Simulation summary

## SnTi2 (space group P6_3/mmc, #194), +1.2% shear strain between [1-100] and [0001]
r2SCAN results
remark: doubtful: the average over energy may be far from the value at the Fermi level itself, and can even change the other way
density of states within about 0.2 eV of the Fermi level: 0.473 states/eV per atom

## CuHfZr (space group P4/mmm, #123)
PBEsol results
density of states within about 0.2 eV of the Fermi level: 0.548 states/eV per atom
energy relative to the P4/nmm structure: -0.30 meV/atom

## Al2Cu2MgCa (space group P-3m1, #164)
TM results
density of states within about 0.2 eV of the Fermi level: 0.397 states/eV per atom

## Cd2TeCl2 (space group P-3m1, #164)
LDA (VWN) results
density of states within about 0.2 eV of the Fermi level: 0.094 states/eV per atom

## Co2HfMg (space group Fm-3m, #225)
WC results
density of states within about 0.2 eV of the Fermi level: 0.364 states/eV per atom
mean Fermi velocity: 3.346 10⁵ m/s

## AlV3N (space group Cmcm, #63)
LDA results
density of states within about 0.2 eV of the Fermi level: 0.872 states/eV per atom

## NbTaB3 (space group Amm2, #38), +1.5% uniaxial strain along [010]
TM results
density of states within about 0.2 eV of the Fermi level: 0.270 states/eV per atom

## InPd2Zr (space group P4/mmm, #123)
r2SCAN+SOC results
density of states within about 0.2 eV of the Fermi level: 0.556 states/eV per atom
mean Fermi velocity: 3.940 10⁵ m/s